Calculations on hafnium on the yttrium site (site 2 of 2) in Y3Zn2Ga4 (C2/m, monoclinic) (substituted fraction x = 1/9) with DFT-LDA (remark: doubtful: it includes the strain energy of another functional's geometry) yield a substitution energy of 0.67 eV. Calculations on Lu substituting for Pt in PtN2 (Pa-3) (1 in 8) with PET-OMat-S (machine-learned potential) yield a substitution energy of -2.66 eV. With MACE-MPA-0 (machine-learned potential), we obtain for antimony on the sulfur site in Ag2In2SSe3 (C2, monoclinic) (substituted fraction x = 1/4) a substitution energy of 1.12 eV. Calculations on aluminum on the zinc site in La2ZnPtO6 (C2/m, monoclinic) (substituted fraction x = 1/4) with r2SCAN meta-GGA (remark: doubtful) yield a substitution energy of -2.80 eV. Calculations on Cu substituting for Rh in Nb2Mn3Rh (P63/mmc) (1 in 6) with HSE06 hybrid DFT yield a substitution energy of 1.16 eV. Calculations on aluminum on the tin site (next to 3 S and 3 Te) in Pb4Sn3S2Te5 (P1, triclinic) (substituted fraction x = 1/6) with BLYP (remark: doubtful: it includes the strain energy of another functional's geometry) yield a substitution energy of -0.42 eV. Calculations on gold on the copper site in Ni3CuAl6 (P3m1, trigonal) (substituted fraction x = 1/4) with r2SCAN meta-GGA yield a substitution energy of -0.13 eV. Calculations on bismuth on the molybdenum site in HfMoO4 (I41/amd, tetragonal) (substituted fraction x = 1/4) with r2SCAN meta-GGA yield a substitution energy of 2.93 eV. Calculations on chlorine on the sulfur site (site 1 of 2) in Zn4S2SeTe (Pm, monoclinic) (-2.4% biaxial strain in the (001) plane ({10-10} of the parent hexagonal lattice), 1 in 8 substituted) with N12 (remark: doubtful: it includes the strain energy of another functional's geometry) yield a substitution energy of 1.32 eV. With MACE-MPA-0 (machine-learned potential), we obtain for zinc on the magnesium site (site 4 of 4) in Ca3Mg7Ag4 (C2/m, monoclinic) (substituted fraction x = 1/21) a substitution energy of -0.06 eV. With MACE-MPA-0+D3(BJ) (machine-learned potential), we obtain for silicon on the germanium site in perovskite ZnGeO3 (Pnma, orthorhombic) (substituted fraction x = 1/8) a substitution energy of -2.62 eV. Calculations on phosphorus on the polonium site in Ba2CdPoO6 (Fm-3m, cubic) (substituted fraction x = 1/4) with r2SCAN meta-GGA yield a substitution energy of -2.60 eV. With r2SCAN meta-GGA, we obtain for lithium on the zirconium site (3-fold site) in hexagonal ZrO (substituted fraction x = 1/18) a substitution energy of 2.60 eV. Calculations on Cu substituting for Zn in BeZnS2 (I-42d) (1 in 8) with MS-B86bl (remark: doubtful: it includes the strain energy of another functional's geometry) yield a substitution energy of 1.87 eV. With SevenNet-l3i5 (machine-learned potential), we obtain for sulfur on the carbon site in MAX-phase Mo2GaC (substituted fraction x = 1/8) a substitution energy of 0.61 eV. Calculations on fluorine on the oxygen site (4-fold site) in Ti3O4 (I4/mmm, tetragonal) (substituted fraction x = 1/20) with DFT-LDA (remark: doubtful: it includes the strain energy of another functional's geometry) yield a substitution energy of 1.08 eV.